Calculated properties

formula & space group & method & formation enthalpy [eV per atom] \\
\hline
Cr3F7 & #11 & r2SCAN+U & -2.81 \\
Ba5Ir5Ga & #38 & r²SCAN & -0.33 \\